{"compound": "Ba2SrPbHf4O12", "space_group": "I4/mmm, No. 139", "system": "uniaxial strain ∥ [100]: -2.4%", "method": "r2SCAN", "atomic volume [Å³ per atom]": 14.0}